{"compound": "thermal, non-plasma ALD of cobalt films on Co(0001) from the amidinate Co(Me-amd)2, O₂ and NH₃ in sequence", "system": "doses: 10 Pa for 2 s then 100 Pa for 10 s then 100 Pa for 10 s, with 5 s purges, Me-amd: N,N'-dimethylacetamidinate", "method": "a mean-field microkinetic model on r2SCAN+rVV10//rev-vdW-DF2 (worse than guessing on published processes)", "remark": "this model missed its lab check; the model has no sink for the precursor's carbon, so any that stays limits growth; the precursor may be bound too weakly, as this method favours another spin; saturation is unsure, as dense layers rebuild the surface", "lower bound of the atomic layer deposition temperature window, scanned over 50–400 °C [°C]": 375}
{"compound": "thermal ALD of tungsten films on W(110) from W(CH₃)₆, with H₂O as the second reactant", "system": "doses: 10 Pa for 2 s then 100 Pa for 10 s, with 5 s purges", "method": "a mean-field microkinetic model on rev-vdW-DF2 (worse than guessing on published processes)", "remark": "this model missed its lab check; the model has no sink for the precursor's carbon, so any that stays limits growth; saturation is unsure, as dense layers rebuild the surface; rests on which adsorbates are assumed to crowd each other; the precursor may go on decomposing, so the real window may end far lower; the film may be impure", "lower bound of the atomic layer deposition temperature window, scanned over 50–400 °C [°C]": 400}
{"compound": "Rh(acac)(CO)₂/H₂O thermal ALD process for Rh on Rh(100)", "system": "doses: 10 Pa for 2 s then 100 Pa for 10 s, with 5 s purges, acac: acetylacetonate", "method": "a mean-field microkinetic model on rev-vdW-DF2 (worse than guessing on published processes)", "remark": "this model missed its lab check; the model has no sink for the precursor's carbon, so any that stays limits growth; saturation is unsure, as dense layers rebuild the surface; rests on which adsorbates are assumed to crowd each other; the precursor may go on decomposing, so the real window may end far lower; the film may be impure", "lower bound of the atomic layer deposition temperature window, scanned over 50–400 °C [°C]": 225}
{"compound": "(MeCp)Ir(COD)-based thermal ALD of Ir on the Ir(100) substrate with H₂O as the counter-reactant", "system": "doses: 10 Pa for 2 s then 100 Pa for 10 s, with 5 s purges, cod: 1,5-cyclooctadiene", "method": "a mean-field microkinetic model on optB88-vdW//rev-vdW-DF2 (worse than guessing on published processes)", "remark": "this model missed its lab check; the model has no sink for the precursor's carbon, so any that stays limits growth", "lower bound of the atomic layer deposition temperature window, scanned over 50–400 °C [°C]": 275}
{"compound": "thermal ALD of CoSi on Co/Si-terminated CoSi(100) using sequential pulses of CpCo(CO)2, Si₂Cl₆ and H₂", "system": "doses: 10 Pa for 2 s then 100 Pa for 10 s then 100 Pa for 10 s, with 5 s purges", "method": "a mean-field microkinetic model on rev-vdW-DF2 (worse than guessing on published processes)", "remark": "this model missed its lab check; growth from the precursor alone may be false; the model has no sink for the precursor's carbon, so any that stays limits growth; some by-products' volatility is assumed; rests on which adsorbates are assumed to crowd each other; the precursor may go on decomposing, so the real window may end far lower; the film may be impure", "lower bound of the atomic layer deposition temperature window, scanned over 50–400 °C [°C]": 300}
{"compound": "thermal ALD of MoSi2 on Mo/Si-terminated tetragonal MoSi2(110) from MoBr4, then Si2Cl6, then H2", "system": "doses: 10 Pa for 2 s then 100 Pa for 10 s then 100 Pa for 10 s, with 5 s purges", "method": "a mean-field microkinetic model on optB88-vdW//rev-vdW-DF2 (worse than guessing on published processes)", "remark": "this model missed its lab check; growth from the precursor alone may be false; some by-products' volatility is assumed; a dose's limit may be the assumed depth at some temperatures", "lower bound of the atomic layer deposition temperature window, scanned over 50–400 °C [°C]": 125}